Compound; Symmetry; Case; Theory; Median mean free path Λ of thermal energy carriers [nm]; Median speed of heat-carrying phonons [km/s]; Thermal-conductivity-weighted median phonon lifetime [ps]
SrBi2Nb2O9; Cmc21; at 300 K; DFT-r2SCAN; 1.1; 1.7; 0.89
BaAu2SnS4; I222; at 300 K; r²SCAN+rVV10; 15; 1.2; 12
elpasolite-type AlNaRb2F6; -; 300 K; DFT-r2SCAN; 22; 2.5; 8.1
chromium monogermanide; P213; 300 K; DFT-r2SCAN; 39; 2.8; 11